Computed values

parallel bilayer of MoSi2N4 in AbBcBbA AbBcBbA stacking, P = 8 GPa along the layer normal, ABC notation starting at the bottom, uppercase for anion sites
functional: DFT-LDA
remark: not checked against measurements
energy (enthalpy) relative to AbBcBbA BcCaCcB stacking: 208.99 meV per unit cell
perpendicular distance between facing atomic planes of neighbouring layers: 2.967 Å